Relaxed structures from a DFT study of these cases:
- bis(ethylcyclopentadienyl)ruthenium adsorbed on a full inhibitor layer of butylphosphonic acid (bound by BuPO3H2 + OH* → PC4H10O3* + H2O; 3.4 per nm²) on amorphous MoO3 with 4.1 OH per nm² (a model of molybdenum's native oxide)
- the reaction Ru(EtCp)2 → C14H17Ru* + H* (by C-H scission; Ru(EtCp)2 = bis(ethylcyclopentadienyl)ruthenium) at a full inhibitor layer of butylphosphonic acid (bound by BuPO3H2 + OH* → PC4H10O3* + H2O; 3.4 per nm²) on amorphous MoO3 with 4.1 OH per nm² (a model of molybdenum's native oxide)
- the reaction [C4H9O3P]H* + Ru(EtCp)2 → [C4H9O3P]Ru(EtCp)* + EtCpH (Ru(EtCp)2 = bis(ethylcyclopentadienyl)ruthenium) at a full inhibitor layer of butylphosphonic acid (bound by BuPO3H2 + OH* → PC4H10O3* + H2O; 3.4 per nm²) on amorphous MoO3 with 4.1 OH per nm² (a model of molybdenum's native oxide)
- bis(ethylcyclopentadienyl)ruthenium adsorbed on a full inhibitor layer of butylphosphonic acid (bound by BuPO3H2 + OH* → PC4H10O3* + H2O; 3.4 per nm²), less one molecule per cell, on amorphous MoO3 with 4.1 OH per nm² (a model of molybdenum's native oxide)
- the reaction Ru(EtCp)2 → C14H17Ru* + H* (by C-H scission; Ru(EtCp)2 = bis(ethylcyclopentadienyl)ruthenium) at a full inhibitor layer of butylphosphonic acid (bound by BuPO3H2 + OH* → PC4H10O3* + H2O; 3.4 per nm²), less one molecule per cell, on amorphous MoO3 with 4.1 OH per nm² (a model of molybdenum's native oxide)
- the reaction [C4H9O3P]H* + Ru(EtCp)2 → [C4H9O3P]Ru(EtCp)* + EtCpH (Ru(EtCp)2 = bis(ethylcyclopentadienyl)ruthenium) at a full inhibitor layer of butylphosphonic acid (bound by BuPO3H2 + OH* → PC4H10O3* + H2O; 3.4 per nm²), less one molecule per cell, on amorphous MoO3 with 4.1 OH per nm² (a model of molybdenum's native oxide)
- the reaction O-H* + Ru(EtCp)2 → O-Ru(EtCp)* + EtCpH (Ru(EtCp)2 = bis(ethylcyclopentadienyl)ruthenium) at a full inhibitor layer of butylphosphonic acid (bound by BuPO3H2 + OH* → PC4H10O3* + H2O; 3.4 per nm²), less one molecule per cell, on amorphous MoO3 with 4.1 OH per nm² (a model of molybdenum's native oxide)

They can include metastable forms and reference structures, such as a clean host or a free molecule. Learned potentials proposed many of the starting structures, and made any amorphous part.

A slab (C30H60Mo24O83P4Ru), relaxed in r2SCAN+rVV10 with the first 43 atoms held:
202
Lattice="13 0 0 -6.5 11.2583 0 0 0 32.5" pbc="T T F"
O -2.151 4.494 6
O -0.95 9.185 7.229
O 8.567 1.091 7.396
Mo -2.117 4.834 7.626
O -1.539 6.527 7.747
O 6.435 5.624 7.984
O 9.152 5.327 8.115
O -0.499 4.087 8.322
O 10.257 3.019 8.43
O 5.813 8.746 8.506
O 2.169 2.164 8.592
O 3.189 4.625 8.637
Mo -1.074 8.255 8.609
O 0.763 7.199 8.722
Mo 8.963 1.84 8.828
O 2.924 8.847 8.979
O 7.749 3.328 9.081
Mo 7.602 5.463 9.164
O -2.623 8.65 9.317
O 4.824 2.537 9.488
Mo 2.947 3.269 9.6
O 0.022 9.267 9.84
O 9.829 0.616 9.915
O -0.38 1.605 9.937
O 7.693 7.056 9.885
Mo 1.635 8.255 9.87
Mo -0.291 3.282 9.985
O -5.095 9.765 10.029
O 7.378 1.193 10.089
Mo 6.277 8.704 10.109
O -2.503 11.09 10.23
Mo 6.331 2.698 10.397
O 1.331 3.843 10.587
O 6.424 4.612 10.554
O -1.199 6.78 10.633
O 5.244 7.024 10.683
O 5.21 9.742 10.908
Mo -3.538 9.984 10.949
O 9.081 5.018 10.977
O -1.529 3.874 11.064
O 2.178 7.141 11.236
O 3.85 4.557 11.278
O 2.118 9.838 11.312
O 3.03 2.035 11.433
Mo 9.047 0.243 11.641
O 9.079 2.444 11.751
Mo 4.886 5.768 11.882
O -2.702 8.585 11.99
O 5.987 2.463 12.062
Mo 9.66 4.052 12.309
Mo -1.513 7.222 12.259
O -4.061 10.878 12.368
O 7.155 8.348 12.465
O 10.332 0.172 12.702
O 0.186 7.727 12.758
O 7.553 0.514 12.862
O -2.134 5.733 12.918
O 1.407 5.216 13.042
O 6.165 5.162 13.016
Mo 2.755 1.698 13.124
O 0.844 1.927 13.062
O 3.81 6.534 13.123
Mo 1.841 6.824 13.13
O 4.632 0.779 13.545
O 11.149 3.127 13.5
O 8.617 4.441 13.648
O 3.289 3.119 13.841
Mo 6.318 1.236 13.971
Mo 7.065 8.469 14.197
Mo -0.441 2.419 14.319
O 2.476 8.465 14.263
O -1.814 7.854 14.422
O 6.61 2.92 14.592
O 5.931 9.739 14.707
H -2.205 10.504 14.725
O 6.589 6.865 14.847
O 2.367 0.746 14.894
Mo 6.521 4.837 14.886
O -4.377 8.828 14.928
O 1.256 6.639 15.102
O 12.07 1.044 15.348
O 0.351 3.537 15.287
O 6.606 0.358 15.395
O 5.012 4.752 15.583
P 2.087 7.849 15.629
O -2.342 10.215 15.644
H 4.391 7.66 16.047
Mo -2.489 8.159 15.976
O 3.591 10.389 16.025
H 3.522 6.148 16.121
O -2.093 4.245 16.176
O 7.62 4.931 16.287
O -3.406 6.649 16.407
C 3.506 7.183 16.471
O 1.275 8.792 16.546
Mo 5.2 10.607 16.46
Mo -3.967 11.197 16.486
H 0.33 8.518 16.735
H 7.57 0.445 16.915
O -5.655 11.056 16.915
Mo 9.504 4.726 16.971
O -1.143 8.097 17.027
H 0.042 5.36 17.094
O 8.79 2.878 17.165
O 5.614 9.164 17.301
O 3.196 1.079 17.531
H 5.873 2.717 17.472
O -3.552 9.372 17.505
H -0.494 2.94 17.725
O 7.922 0.612 17.813
H 5.631 6.561 17.81
O 11.378 0.476 18.028
C 3.586 7.209 17.993
H 6.831 8.386 18.052
C 0.17 5.539 18.162
P 8.031 2.107 18.287
H 4.516 5.297 18.261
H 0.82 6.403 18.291
H 3.709 8.235 18.338
C 6.388 2.805 18.435
H 1.66 3.992 18.393
C 4.764 6.348 18.444
H 2.667 6.836 18.448
O 7.612 7.94 18.488
H 6.524 3.877 18.623
O 9.839 4.971 18.609
H -0.802 5.81 18.579
C -0.287 3.155 18.777
H 3.701 3.031 18.942
C 0.716 4.3 18.857
P -4.226 8.913 18.876
H 1.075 1.459 18.99
H -2.527 7.258 19.029
H 0.033 9.336 19.121
H -1.234 3.483 19.22
H 5.318 1.133 19.286
P 11.909 0.638 19.483
C 0.185 1.878 19.47
H 2.448 10.447 19.479
O 8.718 2.141 19.615
C 5.567 2.165 19.558
C -3.044 7.901 19.744
O -4.651 10.112 19.657
C 0.791 8.988 19.806
C 4.292 2.943 19.858
H 0.939 4.52 19.91
C 5.136 6.558 19.903
H 6.957 10.373 19.884
H 9.87 1.537 19.987
C 2.078 9.576 19.995
O 5.945 10.566 20.049
H 5.406 7.6 20.088
H 4.562 3.959 20.161
H 5.989 5.939 20.192
H -2.3 8.59 20.162
O 10.747 1.057 20.385
H 8.568 6.388 20.369
H 0.438 2.062 20.52
H 6.177 2.118 20.463
H 4.299 6.309 20.559
H 3.134 1.291 20.659
C 0.692 7.865 20.682
C -3.698 7.047 20.836
H -0.155 7.203 20.777
H -2.027 5.703 20.852
C 3.457 2.294 20.951
C 2.771 8.816 20.985
H 2.563 2.884 21.163
H 3.766 9.028 21.345
C 1.917 7.747 21.417
H -4.243 7.686 21.54
C -2.675 6.198 21.585
H 5.163 0.177 21.774
H 7.634 1.302 21.811
H 9.093 4.442 21.837
H 2.546 5.766 21.83
H 4.025 2.213 21.882
Ru 0.988 9.679 21.869
H -2.032 6.847 22.191
C 7.279 0.503 22.447
C 2.238 6.658 22.392
C -0.517 11.158 22.418
C 9.662 5.14 22.456
H 10.03 0.468 22.911
H 1.32 6.376 22.917
H 4.274 7.225 22.889
H -2.599 4.562 23.015
H 8.975 5.592 23.176
C 3.328 7.021 23.392
C -0.532 10.106 23.385
C 1.576 11.085 23.427
H -1.368 9.46 23.605
C 9.474 0.189 23.81
H 3.049 7.915 23.954
C 0.753 10.065 24.008
H 3.496 6.206 24.098
H 3.473 10.57 24.232
H 9.034 2.233 24.391
C 9.503 1.343 24.815
H 1.061 9.379 24.784
H 10.53 1.597 25.086
H 8.964 1.083 25.728

A slab (C16H42Mo24O83P4), relaxed in r2SCAN+rVV10 with the first 43 atoms held:
169
Lattice="13 0 0 -6.5 11.2583 0 0 0 30" pbc="T T F"
O -2.151 4.494 6
O -0.95 9.185 7.229
O 8.567 1.091 7.396
Mo -2.117 4.834 7.626
O -1.539 6.527 7.747
O 6.435 5.624 7.984
O 9.152 5.327 8.115
O -0.499 4.087 8.322
O 10.257 3.019 8.43
O 5.813 8.746 8.506
O 2.169 2.164 8.592
O 3.189 4.625 8.637
Mo -1.074 8.255 8.609
O 0.763 7.199 8.722
Mo 8.963 1.84 8.828
O 2.924 8.847 8.979
O 7.749 3.328 9.081
Mo 7.602 5.463 9.164
O -2.623 8.65 9.317
O 4.824 2.537 9.488
Mo 2.947 3.269 9.6
O 0.022 9.267 9.84
O 9.829 0.616 9.915
O -0.38 1.605 9.937
O 7.693 7.056 9.885
Mo 1.635 8.255 9.87
Mo -0.291 3.282 9.985
O -5.095 9.765 10.029
O 7.378 1.193 10.089
Mo 6.277 8.704 10.109
O -2.503 11.09 10.23
Mo 6.331 2.698 10.397
O 1.331 3.843 10.587
O 6.424 4.612 10.554
O -1.199 6.78 10.633
O 5.244 7.024 10.683
O 5.21 9.742 10.908
Mo -3.538 9.984 10.949
O 9.081 5.018 10.977
O -1.529 3.874 11.064
O 2.178 7.141 11.236
O 3.85 4.557 11.278
O 2.118 9.838 11.312
O 3.014 2.037 11.459
Mo 9.031 0.255 11.65
O 9.076 2.43 11.702
Mo 4.919 5.749 11.866
O -2.682 8.596 11.987
O 5.988 2.484 12.065
Mo 9.666 4.028 12.295
Mo -1.5 7.221 12.262
O 7.154 8.298 12.408
O -4.075 10.871 12.369
O 10.324 0.183 12.699
O 0.223 7.689 12.733
O 7.564 0.576 12.906
O -2.137 5.737 12.909
O 6.151 5.156 13.049
Mo 2.74 1.671 13.146
O 0.846 1.919 13.129
O 1.517 5.185 13.053
O 3.845 6.543 13.1
Mo 1.892 6.807 13.122
O 11.176 3.112 13.436
O 4.643 0.745 13.512
O 8.657 4.368 13.659
O 3.311 3.068 13.886
Mo 6.275 1.306 13.969
Mo 7.055 8.472 14.135
O 2.571 8.428 14.252
Mo -0.446 2.472 14.361
O -1.775 7.832 14.411
O 6.356 3.026 14.627
O 5.979 9.815 14.578
O 6.493 6.916 14.837
H -2.133 10.399 14.803
O 2.418 0.681 14.924
O -4.368 8.761 14.853
Mo 6.314 4.912 14.98
O 1.183 6.695 15.032
O 0.369 3.625 15.272
O 6.555 0.484 15.421
O 12.099 1.092 15.391
P 1.86 8.005 15.553
O 4.818 4.989 15.71
O -2.324 10.1 15.706
O 3.568 10.441 15.823
O 0.832 9.104 15.939
O -2.168 3.958 16.011
Mo -2.518 8.019 15.957
O -3.401 6.453 16.243
O 7.489 4.921 16.301
Mo 5.163 10.56 16.346
H 0.089 8.76 16.503
Mo -3.991 11.061 16.484
H 3.918 7.691 16.667
H 7.671 0.223 16.822
Mo 9.453 4.53 16.801
O -5.695 10.907 16.854
O 8.605 2.764 16.978
C 2.87 7.565 16.951
H 2.71 6.491 17.088
O -1.21 7.924 17.052
O 5.479 9.035 17.089
H 5.841 2.568 17.382
H 0.119 5.27 17.363
O -3.667 9.154 17.431
O 3.131 0.886 17.61
O 8.083 0.412 17.688
H -0.547 2.797 17.827
H 6.667 8.172 17.837
O 11.325 0.327 17.961
H 2.774 9.396 18.108
P 8.008 1.912 18.153
C 2.557 8.334 18.238
O 7.429 7.696 18.269
C 6.292 2.388 18.363
O 9.855 4.741 18.419
C 0.305 5.342 18.437
H 1.68 3.675 18.478
H 1.485 8.271 18.458
H 1.042 6.127 18.607
P -4.408 8.632 18.749
H 5.778 1.519 18.787
H 4.193 4.348 18.768
C -0.3 2.942 18.883
H 6.62 4.476 18.867
H -0.624 5.66 18.918
H -2.743 6.935 18.899
H 1 1.189 18.987
C 0.778 4.011 19.002
H 4.413 7.895 19.224
C 6.143 3.589 19.301
P 11.814 0.41 19.442
O 8.751 2.071 19.434
H -1.215 3.295 19.37
C 3.342 7.766 19.411
C 0.128 1.609 19.498
H 3.164 6.686 19.463
C 4.689 3.906 19.64
C -3.271 7.571 19.611
O -4.836 9.803 19.565
H 6.797 10.078 19.799
H 9.821 1.37 19.897
H 4.156 2.973 19.852
O 5.787 10.298 19.955
H 1.056 4.129 20.056
H -2.527 8.24 20.058
H 6.686 3.369 20.224
H 8.339 6.033 20.178
O 10.638 0.828 20.32
H 0.396 1.727 20.554
H 5.129 5.773 20.659
C 9.041 6.708 20.674
C 2.962 8.418 20.731
H 3.136 9.495 20.703
C 4.596 4.836 20.842
H -2.271 5.389 20.772
H 1.904 8.253 20.956
H 3.561 5.084 21.085
H 8.454 7.338 21.351
C -2.95 5.887 21.471
H 3.549 8.01 21.556
H 8.832 4.12 21.721
H 5.043 4.367 21.722
H -2.338 6.557 22.083
C 9.368 4.841 22.342
H 10.092 4.288 22.941
H 8.65 5.302 23.025

A slab (C16H42Mo24O83P4), relaxed in r2SCAN+rVV10 with the first 43 atoms held:
169
Lattice="13 0 0 -6.5 11.2583 0 0 0 30" pbc="T T F"
O -2.151 4.494 6
O -0.95 9.185 7.229
O 8.567 1.091 7.396
Mo -2.117 4.834 7.626
O -1.539 6.527 7.747
O 6.435 5.624 7.984
O 9.152 5.327 8.115
O -0.499 4.087 8.322
O 10.257 3.019 8.43
O 5.813 8.746 8.506
O 2.169 2.164 8.592
O 3.189 4.625 8.637
Mo -1.074 8.255 8.609
O 0.763 7.199 8.722
Mo 8.963 1.84 8.828
O 2.924 8.847 8.979
O 7.749 3.328 9.081
Mo 7.602 5.463 9.164
O -2.623 8.65 9.317
O 4.824 2.537 9.488
Mo 2.947 3.269 9.6
O 0.022 9.267 9.84
O 9.829 0.616 9.915
O -0.38 1.605 9.937
O 7.693 7.056 9.885
Mo 1.635 8.255 9.87
Mo -0.291 3.282 9.985
O -5.095 9.765 10.029
O 7.378 1.193 10.089
Mo 6.277 8.704 10.109
O -2.503 11.09 10.23
Mo 6.331 2.698 10.397
O 1.331 3.843 10.587
O 6.424 4.612 10.554
O -1.199 6.78 10.633
O 5.244 7.024 10.683
O 5.21 9.742 10.908
Mo -3.538 9.984 10.949
O 9.081 5.018 10.977
O -1.529 3.874 11.064
O 2.178 7.141 11.236
O 3.85 4.557 11.278
O 2.118 9.838 11.312
O 2.964 2.05 11.474
Mo 9.029 0.254 11.65
O 9.067 2.434 11.696
Mo 4.923 5.745 11.867
O -2.672 8.603 11.997
O 6.006 2.499 12.066
Mo 9.671 4.022 12.291
Mo -1.496 7.228 12.261
O 7.203 8.276 12.402
O -4.104 10.872 12.353
O 10.316 0.187 12.704
O 0.235 7.688 12.732
O 7.558 0.567 12.909
O -2.152 5.754 12.912
O 6.153 5.137 13.048
O 1.518 5.177 13.027
O 3.848 6.541 13.1
Mo 1.89 6.797 13.121
Mo 2.673 1.664 13.157
O 0.796 1.907 13.208
O 4.631 0.793 13.405
O 11.19 3.115 13.378
O 8.677 4.347 13.684
Mo 6.233 1.273 13.941
O 3.25 3.042 13.931
Mo 7.134 8.449 14.129
O 2.557 8.397 14.298
Mo -0.493 2.523 14.436
O -1.701 7.812 14.431
O 6.366 2.974 14.631
O 6.015 9.761 14.559
O 6.624 6.877 14.837
O -4.284 8.783 14.833
O 2.483 0.589 14.908
Mo 6.38 4.875 14.966
O 1.178 6.637 15.033
O 0.42 3.661 15.276
O 6.4 0.366 15.388
O 12.141 1.084 15.42
P 1.865 7.922 15.59
H -1.434 10.452 15.569
O 4.892 4.991 15.705
O 3.588 10.45 15.774
O -2.092 3.695 15.88
O -2.221 9.983 15.906
Mo -2.47 7.907 15.97
O 0.84 9.004 16.047
O -3.313 6.283 16.107
O 7.556 4.824 16.289
Mo 5.18 10.512 16.314
Mo -3.954 10.933 16.442
Mo 9.536 4.371 16.637
H 3.938 7.54 16.649
H 0.126 8.613 16.616
H 7.564 0.168 16.824
O 8.644 2.623 16.832
O -5.665 10.775 16.795
C 2.896 7.435 16.96
H 2.711 6.363 17.079
O -1.187 7.729 17.081
O 5.433 8.975 17.052
H 5.8 2.395 17.352
H 0.013 5.223 17.445
O -3.729 8.944 17.402
O 3.128 0.757 17.591
O 7.961 0.364 17.695
H 6.568 8.043 17.759
O 11.35 0.265 17.94
H -0.628 2.743 17.897
P 8.017 1.891 18.074
O 7.311 7.529 18.183
H 2.877 9.244 18.155
C 6.363 2.534 18.282
O 9.938 4.566 18.251
C 2.637 8.184 18.27
H 1.641 3.591 18.372
H 6.489 3.614 18.42
C 0.29 5.268 18.502
H 1.57 8.144 18.518
H 1.047 6.042 18.622
P -4.506 8.426 18.689
H 0.995 1.103 18.938
C -0.301 2.865 18.935
H -2.844 6.721 18.861
H 3.764 2.88 18.988
C 0.796 3.919 18.988
H -0.591 5.582 19.068
H 5.327 0.892 19.204
H 4.505 7.702 19.217
O 8.8 2.064 19.328
P 11.818 0.328 19.427
H 3.251 6.498 19.448
C 3.436 7.578 19.416
C 0.145 1.513 19.494
C 5.622 1.91 19.469
H -1.172 3.22 19.494
O -4.914 9.596 19.52
C -3.424 7.317 19.568
H 9.848 1.321 19.841
H 6.758 9.937 19.764
C 4.389 2.719 19.871
H 5.256 4.726 19.853
O 5.757 10.211 19.944
H 1.171 4.004 20.015
H 8.17 5.738 19.954
H -2.717 7.961 20.101
O 10.632 0.766 20.288
H 6.302 1.838 20.324
H 0.45 1.596 20.542
C 4.727 4.05 20.53
C 8.82 6.398 20.534
H 3.79 2.115 20.559
H -2.512 5.064 20.717
H 3.258 9.282 20.745
C 3.081 8.205 20.756
H 3.823 4.569 20.855
H 2.027 8.038 20.996
H 8.168 6.99 21.185
H 5.36 3.902 21.409
C 9.769 5.555 21.378
H 8.511 3.804 21.521
H 3.681 7.78 21.562
H -2.655 6.21 22.041
C 9.024 4.502 22.187
H 9.706 3.923 22.811
H 8.279 4.961 22.841

A slab (C30H60Mo24O83P4Ru), relaxed in r2SCAN+rVV10 with the first 43 atoms held:
202
Lattice="13 0 0 -6.5 11.2583 0 0 0 32.5" pbc="T T F"
O -2.151 4.494 6
O -0.95 9.185 7.229
O 8.567 1.091 7.396
Mo -2.117 4.834 7.626
O -1.539 6.527 7.747
O 6.435 5.624 7.984
O 9.152 5.327 8.115
O -0.499 4.087 8.322
O 10.257 3.019 8.43
O 5.813 8.746 8.506
O 2.169 2.164 8.592
O 3.189 4.625 8.637
Mo -1.074 8.255 8.609
O 0.763 7.199 8.722
Mo 8.963 1.84 8.828
O 2.924 8.847 8.979
O 7.749 3.328 9.081
Mo 7.602 5.463 9.164
O -2.623 8.65 9.317
O 4.824 2.537 9.488
Mo 2.947 3.269 9.6
O 0.022 9.267 9.84
O 9.829 0.616 9.915
O -0.38 1.605 9.937
O 7.693 7.056 9.885
Mo 1.635 8.255 9.87
Mo -0.291 3.282 9.985
O -5.095 9.765 10.029
O 7.378 1.193 10.089
Mo 6.277 8.704 10.109
O -2.503 11.09 10.23
Mo 6.331 2.698 10.397
O 1.331 3.843 10.587
O 6.424 4.612 10.554
O -1.199 6.78 10.633
O 5.244 7.024 10.683
O 5.21 9.742 10.908
Mo -3.538 9.984 10.949
O 9.081 5.018 10.977
O -1.529 3.874 11.064
O 2.178 7.141 11.236
O 3.85 4.557 11.278
O 2.118 9.838 11.312
O 2.961 2.05 11.477
Mo 9.032 0.251 11.647
O 9.077 2.436 11.699
Mo 4.913 5.751 11.871
O -2.676 8.607 11.999
O 6.003 2.49 12.065
Mo 9.677 4.026 12.291
Mo -1.495 7.233 12.259
O 7.212 8.266 12.42
O -4.103 10.871 12.357
O 10.319 0.174 12.704
O 0.217 7.71 12.735
O 7.557 0.558 12.905
O -2.146 5.758 12.92
O 6.168 5.143 13.05
O 1.481 5.177 13.015
O 3.839 6.533 13.101
Mo 1.871 6.792 13.12
Mo 2.682 1.658 13.157
O 0.804 1.89 13.22
O 4.622 0.78 13.404
O -1.794 3.117 13.375
O 8.691 4.355 13.69
Mo 6.232 1.254 13.936
O 3.256 3.034 13.935
Mo 7.128 8.446 14.144
O 2.53 8.385 14.322
Mo -0.486 2.519 14.436
O -1.71 7.833 14.45
O 5.995 9.758 14.549
O 6.381 2.949 14.626
O 2.488 0.601 14.945
Mo 6.389 4.859 14.944
O 6.623 6.877 14.855
O -4.295 8.793 14.864
O 1.135 6.623 15.047
O 0.427 3.652 15.284
O 6.397 0.333 15.377
O 12.134 1.081 15.424
P 1.869 7.869 15.613
H -1.459 10.456 15.584
O 4.902 4.96 15.686
O 3.554 10.475 15.749
O -2.086 3.694 15.868
Mo -2.479 7.913 15.983
O -2.23 9.988 15.961
O -3.314 6.283 16.102
O 0.893 8.95 16.174
O 7.572 4.805 16.273
Mo 5.148 10.514 16.281
H 3.987 7.39 16.529
Mo -3.98 10.931 16.464
Mo 9.538 4.373 16.616
H 0.142 8.539 16.68
H 7.531 0.15 16.816
O 8.676 2.594 16.819
O -5.692 10.748 16.797
C 2.964 7.297 16.899
H 2.756 6.224 16.968
O 5.383 8.976 17.025
O -1.204 7.721 17.106
H 5.82 2.479 17.24
O -3.743 8.938 17.438
H 0.022 5.191 17.46
O 3.067 0.745 17.645
O 7.9 0.365 17.696
H 6.513 8.049 17.671
O 11.306 0.257 17.928
H -0.659 2.726 17.914
P 7.99 1.899 18.04
O 7.253 7.516 18.086
C 6.348 2.588 18.194
O 9.928 4.558 18.236
H 3.105 9.007 18.231
C 2.823 7.952 18.273
H 1.612 3.552 18.43
H 6.496 3.663 18.351
C 0.269 5.237 18.524
H 1.777 7.932 18.597
H 1.025 6.01 18.664
P -4.58 8.386 18.662
H 3.871 3.239 18.806
H -2.911 6.688 18.886
H 5.179 0.988 19.034
H 0.939 1.07 18.952
C -0.343 2.839 18.956
C 0.758 3.888 19.027
H 4.735 7.301 19.003
H -0.628 5.555 19.062
H 3.446 6.136 19.218
C 5.532 1.977 19.335
O 8.723 2.054 19.332
C 3.683 7.205 19.286
H -0.736 8.887 19.312
P 11.752 0.306 19.414
C 0.089 1.479 19.509
H -1.22 3.195 19.507
O -5.018 9.528 19.522
C -3.549 7.253 19.568
C 4.351 2.87 19.718
H 9.788 1.316 19.818
H 8.025 5.658 19.813
H 6.66 9.887 19.751
O 5.669 10.185 19.944
H 1.114 3.975 20.062
H 5.46 4.712 20.104
H 6.176 1.834 20.211
H 3.59 2.272 20.227
H -2.896 7.892 20.175
H 0.806 10.916 20.183
O 10.562 0.751 20.272
C -0.271 8.961 20.285
C 8.64 6.3 20.45
H 0.389 1.551 20.561
C 4.762 4.037 20.608
H -3.419 11.155 20.592
H -2.749 4.908 20.689
C 3.477 7.689 20.711
H 3.673 8.76 20.788
C 0.545 10.036 20.75
H 3.899 4.633 20.909
H 2.451 7.507 21.038
H 7.944 6.87 21.079
C 9.534 5.433 21.327
H -0.889 7.053 21.285
C -0.358 7.992 21.331
H 4.151 7.178 21.403
H 5.256 3.681 21.517
H 8.21 3.732 21.469
C -3.068 10.971 21.597
H 8.313 1.146 21.766
H -2.888 6.078 21.996
Ru -1.225 9.872 22.038
H 4.739 1.474 22.058
C 8.735 4.421 22.135
H -4.048 9.026 22.068
C 0.967 9.749 22.086
C 4.305 0.538 22.369
C 0.402 8.48 22.438
C -3.394 9.824 22.383
H 2.927 10.318 22.613
C 8.2 0.811 22.797
H 9.384 3.826 22.78
H 7.994 4.917 22.768
C 1.903 10.564 22.919
H 7.202 1.096 23.138
H 8.937 1.347 23.396
H 0.54 7.98 23.386
C -2.724 9.931 23.644
C -1.984 11.157 23.627
H -3.853 7.355 23.832
H -2.096 7.203 23.866
H 1.806 10.252 23.963
H 5.127 0.27 24.436
C -2.964 7.533 24.441
C -2.829 9.002 24.813
H -3.045 6.909 25.332
H -3.695 9.306 25.414
H -1.952 9.146 25.451

A slab (C23H50Mo24O83P4Ru), relaxed in r2SCAN+rVV10 with the first 43 atoms held:
185
Lattice="13 0 0 -6.5 11.2583 0 0 0 32.5" pbc="T T F"
O -2.151 4.494 6
O -0.95 9.185 7.229
O 8.567 1.091 7.396
Mo -2.117 4.834 7.626
O -1.539 6.527 7.747
O 6.435 5.624 7.984
O 9.152 5.327 8.115
O -0.499 4.087 8.322
O 10.257 3.019 8.43
O 5.813 8.746 8.506
O 2.169 2.164 8.592
O 3.189 4.625 8.637
Mo -1.074 8.255 8.609
O 0.763 7.199 8.722
Mo 8.963 1.84 8.828
O 2.924 8.847 8.979
O 7.749 3.328 9.081
Mo 7.602 5.463 9.164
O -2.623 8.65 9.317
O 4.824 2.537 9.488
Mo 2.947 3.269 9.6
O 0.022 9.267 9.84
O 9.829 0.616 9.915
O -0.38 1.605 9.937
O 7.693 7.056 9.885
Mo 1.635 8.255 9.87
Mo -0.291 3.282 9.985
O -5.095 9.765 10.029
O 7.378 1.193 10.089
Mo 6.277 8.704 10.109
O -2.503 11.09 10.23
Mo 6.331 2.698 10.397
O 1.331 3.843 10.587
O 6.424 4.612 10.554
O -1.199 6.78 10.633
O 5.244 7.024 10.683
O 5.21 9.742 10.908
Mo -3.538 9.984 10.949
O 9.081 5.018 10.977
O -1.529 3.874 11.064
O 2.178 7.141 11.236
O 3.85 4.557 11.278
O 2.118 9.838 11.312
O 3.009 2.06 11.469
Mo 9.028 0.255 11.643
O 9.077 2.434 11.634
Mo 4.93 5.739 11.866
O -2.692 8.599 11.996
O 6.014 2.485 12.065
Mo 9.702 3.991 12.261
Mo -1.481 7.253 12.258
O -4.119 10.884 12.333
O 7.121 8.245 12.402
O 10.328 0.191 12.685
O 0.245 7.743 12.713
O 7.578 0.592 12.897
O -2.117 5.786 12.935
Mo 2.682 1.654 13.141
O 6.107 5.057 13.07
O 1.592 5.217 13.057
O 3.863 6.595 13.079
Mo 1.91 6.845 13.135
O 0.833 1.969 13.154
O -1.769 3.071 13.281
O 4.65 0.76 13.432
O 8.79 4.213 13.737
Mo 6.246 1.252 13.966
O 3.272 2.993 13.974
Mo 6.975 8.402 14.125
Mo -0.451 2.602 14.395
O 2.562 8.333 14.446
O -1.73 8.045 14.477
O 5.922 9.793 14.529
O 6.28 2.939 14.68
O 2.42 0.461 14.8
O 6.338 6.861 14.779
O -4.449 8.607 14.867
Mo 6.22 4.86 15.019
O 0.967 6.704 14.986
O 0.466 3.798 15.148
O 6.514 0.283 15.361
O -0.626 1.145 15.409
O -3.395 6.121 15.465
H 0.401 9.78 15.47
O 3.513 10.923 15.548
P 1.654 7.925 15.639
O -2.028 3.58 15.714
O 4.764 4.926 15.83
Mo -2.628 7.784 15.921
O 0.711 9.08 16.08
O 7.482 4.854 16.238
Mo 5.052 10.657 16.168
Mo 9.571 4.404 16.271
Mo -4.07 10.953 16.411
O -2.819 9.587 16.587
O 8.639 2.701 16.7
O -5.722 10.538 16.825
H 7.821 0.206 16.858
H 3.497 7.228 16.913
O 4.926 9.107 16.908
O -1.455 7.198 17.068
C 2.449 7.426 17.156
H 5.855 2.19 17.438
H -0.199 2.457 17.444
H 2 6.46 17.411
H 5.95 8.067 17.36
O 2.953 0.874 17.512
O 6.593 7.319 17.524
O 8.223 0.448 17.712
H 2.059 3.195 17.685
O 11.371 0.406 17.83
H 0.986 4.569 17.756
O 10.066 4.958 17.83
O -3.929 7.39 17.854
P 8.171 1.999 18.006
H 2.654 9.418 17.981
C 6.459 2.4 18.327
C 1.312 3.686 18.316
C 2.314 8.432 18.301
C 0.101 2.764 18.446
H 6.398 3.479 18.512
H 1.255 8.552 18.545
P 7.721 7.571 18.58
H 1.212 0.948 18.909
H -0.759 3.309 18.85
Ru -2.196 6.559 18.918
H 3.896 2.054 19.235
O 9.002 2.321 19.201
H 7.737 5.279 19.244
P 11.922 0.439 19.287
H 5.876 0.549 19.263
C 0.351 1.506 19.287
H 0.601 6.505 19.335
H 4.166 8.058 19.299
O 7.612 8.905 19.265
H 2.846 4.708 19.444
C 5.962 1.606 19.539
C 3.099 8.015 19.536
H 6.575 9.698 19.524
C 1.967 4.087 19.63
H 10.055 1.587 19.736
H 5.382 5.893 19.674
C 7.515 6.224 19.75
H 2.879 6.971 19.79
H -0.7 8.859 19.756
O 5.729 10.305 19.834
C -0.323 6.637 19.875
C 4.624 2.115 20.045
C -1.014 7.881 20.092
O 10.841 1.049 20.191
H 2.309 3.215 20.183
H 0.551 1.743 20.337
H 6.706 1.662 20.341
H 4.723 3.175 20.3
H 1.301 4.644 20.288
C 6.135 6.2 20.407
H -0.882 4.545 20.454
C -1.106 5.6 20.461
H 8.279 6.347 20.515
H 2.977 9.961 20.482
H -3.259 9.445 20.643
H 5.859 7.212 20.727
C 2.796 8.913 20.726
C -2.209 7.61 20.828
H 3.976 0.284 20.993
C -2.267 6.196 21.05
H 1.752 8.811 21.035
C 4.131 1.334 21.252
H 6.394 4.26 21.305
C -3.133 8.643 21.373
H -4.128 8.223 21.532
H 3.183 1.722 21.632
H 3.957 4.915 21.593
C 6.099 5.27 21.615
H -3.04 5.666 21.586
H 3.425 8.665 21.583
H 4.854 1.371 22.071
C 4.735 5.239 22.289
H 6.858 5.595 22.336
H -1.6 9.645 22.549
H 4.457 6.233 22.649
C -2.584 9.195 22.693
H 4.723 4.558 23.141
H -3.252 9.959 23.091
H -2.485 8.403 23.437
